| Compound | Space group | Method | Result |
|---|---|---|---|
| orthorhombic Mn₂PdN | Pmmn, no. 59 | r2SCAN meta-GGA | calculated band gap 0.00 eV |
| CrSnSe3 | P21/m | r2SCAN+rVV10 | states at the Fermi level 0.17 per eV per atom |
| orthorhombic V₂MnGe | Ama2, no. 40 | r2SCAN meta-GGA | quadrupole coupling size (Ge) 12.8 MHz; highest NQR line (Ge) 2.00 MHz |
| orthorhombic La₂ScHfPt₂ | Ibam, no. 72 | r2SCAN meta-GGA | formation energy -0.96 eV/atom |